Relaxed structures from a DFT study of a Ga dangling bond (backed by three As) near the interface of HfO2 on GaAs(110)

They can include metastable forms and reference structures, such as a clean host or a free molecule. Learned potentials proposed many of the starting structures, and made any amorphous part.

A reaction's end (As48ClGa48H3Hf39O78), relaxed in HSE06:
217
Lattice="11.3358 0 0 0 12.0234 0 -0.0142 0.5917 27.5038" pbc="T T T"
As 7.081 0.091 0.003
Ga 8.21 2.269 0.094
As 1.176 0.068 0.346
As 6.892 4.364 0.274
As 1.255 4.083 0.446
Ga 8.722 10.364 0.483
Ga 8.496 6.157 0.63
Ga 2.657 10.155 0.576
Ga 2.603 2.048 0.714
As 1.275 8.088 0.725
As 7.335 8.315 0.654
Ga 2.616 6.042 0.808
Ga 5.835 0.184 2.191
As 9.792 2.176 2.209
Ga 5.643 4.176 2.405
As 4.297 10.245 2.379
Ga 11.297 0.21 2.454
As 4.27 2.117 2.518
Ga 11.267 4.096 2.5
As 4.307 6.21 2.51
Ga 5.691 8.242 2.5
As 9.927 6.147 2.58
As 9.938 10.221 2.585
Ga 11.253 8.191 2.721
Ga 8.495 2.158 4.317
As 7.057 0.172 4.355
As 7.056 4.146 4.424
As 1.447 4.158 4.433
Ga 2.858 10.243 4.414
As 1.412 0.21 4.452
Ga 2.891 2.163 4.531
Ga 2.851 6.184 4.502
Ga 8.447 6.156 4.519
As 7.077 8.194 4.508
Ga 8.468 10.215 4.525
As 1.467 8.206 4.57
As 9.912 2.182 6.348
Ga 5.678 0.171 6.386
Ga 0.008 4.178 6.416
As 4.24 10.21 6.441
Ga 0 0.187 6.474
As 4.268 2.167 6.529
Ga 5.673 4.171 6.46
As 4.268 6.18 6.5
As 9.919 6.183 6.475
Ga 0.004 8.193 6.539
Ga 5.655 8.205 6.492
As 9.928 10.198 6.499
Ga 8.505 2.183 8.365
As 1.446 4.189 8.396
As 7.108 12.184 8.374
Ga 2.829 2.165 8.51
As 7.084 4.181 8.462
Ga 2.856 6.191 8.509
Ga 8.498 6.191 8.473
As 1.437 8.184 8.519
As 7.083 8.205 8.484
Ga 2.823 10.214 8.458
Ga 8.534 10.187 8.516
As 1.394 12.204 8.505
As 9.968 2.205 10.34
Ga 5.668 12.19 10.349
Ga 0.053 4.202 10.379
As 4.235 2.155 10.507
Ga 5.622 4.179 10.451
As 4.255 6.21 10.529
As 9.924 6.176 10.461
Ga 0.048 8.144 10.539
Ga 5.639 8.238 10.467
As 4.192 10.22 10.477
As 9.99 10.159 10.518
Ga 0.011 12.209 10.558
As 7.281 12.184 12.203
Ga 8.487 2.283 12.254
As 1.52 4.171 12.336
As 7.021 4.198 12.447
Ga 8.378 6.217 12.366
As 7.017 8.232 12.468
Ga 8.566 10.119 12.506
Ga 2.732 10.213 12.502
Ga 2.902 2.132 12.598
As 1.456 8.115 12.57
As 1.359 12.235 12.648
Ga 2.968 6.143 12.655
Ga 5.675 12.103 13.926
As 10.01 2.341 14.2
Ga 11.325 4.496 14.155
As 9.678 6.247 14.403
Ga 11.186 8.2 14.418
As 4.156 10.237 14.411
Ga 5.69 4.165 14.537
Ga 5.638 8.25 14.52
As 4.348 2.062 14.567
Ga 11.125 12.236 14.632
As 9.798 10.196 14.676
As 4.288 6.186 14.755
H 8.961 2.401 15.29
O 1.155 5.045 15.435
O 6.476 11.692 15.593
H 6.59 8.472 15.743
O 7.023 4.134 15.958
O 0.414 8.028 16.307
O 0.097 0.744 16.505
Hf 4.38 11.951 16.614
Hf 8.335 5.621 16.727
Hf 1.584 6.262 16.813
O 8.671 7.896 17.198
O 9.064 3.823 17.299
Hf 10.244 9.072 17.32
O 6.542 6.304 17.433
Hf 7.242 11.623 17.373
O 3.095 1.215 17.467
O 5.872 1.208 17.463
O 2.744 10.779 17.474
Hf 10.402 2.348 17.636
Hf 6.934 2.879 17.625
O 3.251 7.499 17.626
O 8.548 1.32 17.69
O 2.905 4.931 17.702
O 5.381 10.53 17.769
O 8.986 10.666 17.794
O 5.104 3.801 17.855
Hf 4.648 5.951 18.013
O 0.26 5.567 18.05
Hf 1.313 12.223 18.055
O 1.096 2.483 18.198
Hf 3.225 3.04 18.386
Hf 3.709 9.312 18.459
O 8.738 5.962 18.727
O 0.062 10.447 18.668
Hf 7.438 7.572 18.913
O 10.638 7.963 19.048
O 10.835 0.958 19.12
O 5.292 7.764 19.223
O 7.272 11.797 19.471
Hf 10.568 5.957 19.638
Hf 9.345 11.716 19.574
O 7.158 3.238 19.658
O 10.43 3.479 19.653
O 2.155 9.088 19.847
O 7.694 9.28 19.853
O 1.957 0.705 19.979
O 4.352 2.171 20.047
O 2.263 3.771 20.047
O 4.903 5.247 19.991
O 4.22 10.339 20.196
Hf 0.732 2.435 20.42
Hf 0.17 9.182 20.362
Hf 6.284 10.481 20.613
O 7.261 6.827 20.813
O 8.95 1.265 20.949
Hf 8.791 3.408 20.905
Hf 5.535 3.47 20.993
O 0.688 6.394 21.042
O 10.133 10.625 21.075
O 9.422 5.299 21.213
Hf 5.273 6.826 21.241
Hf 3.496 0.632 21.256
O 3.302 7.083 21.454
Hf 2.293 5.171 21.563
O 5.425 12.097 21.576
O 10.064 8.06 21.669
Hf 3.128 9.178 21.72
O 5.292 8.841 21.877
O 0.182 1.295 22.061
O 0.891 3.72 22.095
O 7.248 4.34 22.108
O 1.147 8.937 22.215
O 4.113 4.274 22.27
O 7.539 10.845 22.307
O 3.049 11.075 22.533
O 2.871 1.899 22.589
Hf 8.196 6.269 22.566
O 5.949 2.31 22.686
Hf 9.207 9.584 22.726
Hf 9.691 0.896 22.834
O 9.357 2.991 22.819
Hf 0.214 7.261 23.048
O 5.888 6.519 23.163
O 7.757 8.275 23.326
O 1.795 5.915 23.376
Hf 6.283 12.266 23.357
O 10.007 6.074 23.604
Hf 0.946 2.44 23.715
O 10.044 11.149 23.783
Hf 5.823 8.663 23.901
O 7.934 1.14 24.007
Hf 4.227 3.019 24.012
Hf 7.646 3.183 23.978
O 3.528 8.897 23.956
O 10.264 8.611 24.169
O 5.575 10.607 24.299
O 4.594 0.91 24.366
O 7.845 5.344 24.462
Hf 3.427 11.344 24.529
O 10.731 1.449 24.587
O 1.739 12.422 24.678
O 2.396 3.258 24.805
O 4.009 5.05 24.816
O 5.973 3.601 24.912
O 0.176 4.257 24.893
Hf 5.828 5.695 25.157
O 0.886 7.289 25.162
Hf 2.028 5.27 25.276
O 0.96 9.874 25.34
Hf 9.812 5.117 25.371
Hf 11.314 11.679 25.379
O 5.685 7.635 25.544
Hf 2.549 8.55 25.679
O 8.824 3.388 25.777
Hf 10.732 8.584 26.073
O 3.411 10.323 26.324
O 3.091 6.779 26.438
O 9.734 6.801 26.573
O 10.013 10.434 26.592
Cl 4.312 2.425 26.79
H 6.423 8.857 26.96
